[DFT-PBEsol] β-germanium(IV) nitride, +1.5% (0001) biaxial strain: lowest optical phonon frequency at Γ (imaginary shown as negative) = 105.4 cm-1, mean electronic dielectric constant ε_∞ = 5.304
[MACE-MPA-0 (machine-learned potential)] CeNi4Sn in Cmmm: lowest optical phonon frequency at Γ (imaginary shown as negative) = 60.27 cm-1
[DFT-PBEsol] WC-type niobium mononitride, ε_biax = +2% in the (0001) plane, all other strains zero: lowest optical phonon frequency at Γ (imaginary shown as negative) = 492.7 cm-1
[MACE-MPA-0 (machine-learned potential)] NbV in Cmmm, +0.75% shear strain between [100] and [001]: lowest optical phonon frequency at Γ (imaginary shown as negative) = 166.0 cm-1
[PET-MAD-S 1.6+D3(BJ) (machine-learned potential)] YAlN2 in P4/mmm, #123, lattice parameters set to ScAlN2 values: lowest optical phonon frequency at Γ (imaginary shown as negative) = -311.4 cm-1
[MACE-MPA-0 (machine-learned potential)] Cu2TaNbO6 in R3, #146: lowest optical phonon frequency at Γ (imaginary shown as negative) = -40.71 cm-1
[PET-OMat-S (machine-learned potential)] Ga3AlAs3Bi in Pm: lowest optical phonon frequency at Γ (imaginary shown as negative) = 36.02 cm-1
[MACE-MPA-0 (machine-learned potential)] BaCaHf2O6 in Pmm2, #25: lowest optical phonon frequency at Γ (imaginary shown as negative) = -116.5 cm-1
[MACE-MPA-0 (machine-learned potential)] W6CoPt in P4/mmm: lowest optical phonon frequency at Γ (imaginary shown as negative) = 56.26 cm-1
[PET-MAD-S 1.6 (machine-learned potential)] In3GaP4 in I-43m, #217: lowest optical phonon frequency at Γ (imaginary shown as negative) = 21.98 cm-1
[DFT-PBE] B1 hafnium monocarbide, +3% (110) biaxial strain: lowest optical phonon frequency at Γ (imaginary shown as negative) = 352.2 cm-1
[SevenNet-l3i5 (machine-learned potential)] HfZr2SiN4 in Pmm2: lowest optical phonon frequency at Γ (imaginary shown as negative) = -280.5 cm-1
[DFT-PBEsol] HfZn2Al in P4/mmm: lowest optical phonon frequency at Γ (imaginary shown as negative) = 124.0 cm-1
[PET-OMat-S (machine-learned potential)] PtPd2NiSi4 in Pm, #6: lowest optical phonon frequency at Γ (imaginary shown as negative) = 74.06 cm-1
[DFT-PBE] InGaSb2 in P3m1, at 0.5 GPa: lowest optical phonon frequency at Γ (imaginary shown as negative) = 31.65 cm-1
[DFT-PBEsol] GaAlNP in P3m1, #156, at a pressure of 1.5 GPa: lowest optical phonon frequency at Γ (imaginary shown as negative) = 66.14 cm-1
[PET-MAD-S 1.6 (machine-learned potential)] Sc2AgGeN4 in P-6m2, #187: lowest optical phonon frequency at Γ (imaginary shown as negative) = 90.55 cm-1
[DFT-PBE] delafossite copper indium oxide in R-3m, #166, +0.75% (11-20) biaxial strain: lowest optical phonon frequency at Γ (imaginary shown as negative) = 116.9 cm-1
[SevenNet-0 (machine-learned potential)] inverse perovskite lithium barium hydride: lowest optical phonon frequency at Γ (imaginary shown as negative) = 238.7 cm-1
[DFT-PBEsol] MgZnSe2 in P3m1, #156: lowest optical phonon frequency at Γ (imaginary shown as negative) = 49.12 cm-1, mean electronic dielectric constant ε_∞ = 5.978
[DFT-PBEsol] Mg2Zn2S3Se in P3m1, +1.6% biaxial strain in the (0001) plane: lowest optical phonon frequency at Γ (imaginary shown as negative) = 53.71 cm-1, mean electronic dielectric constant ε_∞ = 5.295, isotropically averaged refractive index n(λ → ∞) = 2.301
[DFT (LDA)] Al3In in I4/mmm, #139, +1% (001) biaxial strain (remark: doubtful: the k-mesh, or the interpolation on it, may be too coarse): lowest optical phonon frequency at Γ (imaginary shown as negative) = 124.0 cm-1
[DFT (r2SCAN)] In3Pb in Cmmm, #65: lowest optical phonon frequency at Γ (imaginary shown as negative) = 15.89 cm-1
[DFT-PBEsol] trigonal LN, -0.5% (10-10) biaxial strain: lowest optical phonon frequency at Γ (imaginary shown as negative) = 148.9 cm-1, mean electronic dielectric constant ε_∞ = 5.506, isotropically averaged refractive index n(λ → ∞) = 2.347 [experiment: unstrained LiNbO3 (R3c): electronic permittivity 4.5 (single crystal, at 1060 nm, square of refractive index at 1.06 um), refractive index 2.15 (at 1300 nm)]